TaFeIr2Al2(01-12) surface (space group P-3m1)
functional: r2SCAN meta-GGA
surface energy: 2.1 J/m²

Na3Co7O14(010) surface (space group Cm)
functional: r2SCAN+U+rVV10
surface energy: 1.9 J/m²

HfTiCu (space group P63/mmc), (10-12) surface
functional: r2SCAN meta-GGA
surface energy: 1.8 J/m²

Cr3Nb9S16 (space group C2/m), (001) surface
functional: r2SCAN meta-GGA
surface energy: 0.6 J/m²

Au5Zn (space group C2/m), (001) surface
functional: DFT-LDA
surface energy: 1.1 J/m²

Hf8Ti8C7N8(10-14) surface (space group R-3m)
functional: DFT (PBEsol)
surface energy: 1.7 J/m²

InGa3Ge2S2(001) surface (space group Pc)
functional: r2SCAN meta-GGA
surface energy: 0.5 J/m²

La2BeB7 (space group Pmc21), (121) surface
functional: r2SCAN meta-GGA
surface energy: 1.8 J/m²

Sc3WRe5(10-17) surface (space group R-3m)
functional: DFT (PBEsol)
surface energy: 3.0 J/m²

La2O3 (space group Pbcn), (001) surface
functional: r2SCAN meta-GGA
surface energy: 0.9 J/m²

TiVO4(OH) (space group P21/c), (001) face
functional: r2SCAN+U+rVV10
surface energy: 0.8 J/m²

Ca3Ti2O7 (space group Cmc21), (100) surface
functional: r2SCAN meta-GGA
surface energy: 0.9 J/m²

La5YIr3(201) surface (space group Cm)
functional: r2SCAN meta-GGA
surface energy: 0.6 J/m²

Ac4Ti3O12(103) surface (space group I4/mmm)
functional: r2SCAN meta-GGA
surface energy: 1.1 J/m²

GaAl3O6(11-1) surface (space group Pc)
functional: r2SCAN meta-GGA
surface energy: 1.8 J/m²

Tl2WO4(010) surface (space group P-1)
functional: r2SCAN+rVV10
surface energy: 0.3 J/m²

CaAl2SiC3 (space group P63mc), (20-21) surface
functional: r2SCAN meta-GGA
remark: may be polar
surface energy: 1.7 J/m²

Co5MnAu6O12(0001) surface (space group C2/m)
functional: r2SCAN meta-GGA
surface energy: 0.8 J/m²

SrCu2O2(100) surface (space group Immm)
functional: r2SCAN meta-GGA
surface energy: 0.5 J/m²

Rb2CuTaSe4(111) surface (space group Fddd)
functional: r2SCAN+rVV10
surface energy: 0.5 J/m²

La2Ir2O(110) surface (space group Fd-3m)
functional: r2SCAN meta-GGA
surface energy: 1.2 J/m²

Ba2Sc2O5(102) surface (space group P4/mmm)
functional: r2SCAN meta-GGA
surface energy: 0.6 J/m²

Fe3CoAl4(104) surface (space group P4/mmm)
functional: r2SCAN meta-GGA
surface energy: 2.1 J/m²

HfZnSi (space group Pnma), (012) surface
functional: r2SCAN meta-GGA
surface energy: 1.6 J/m²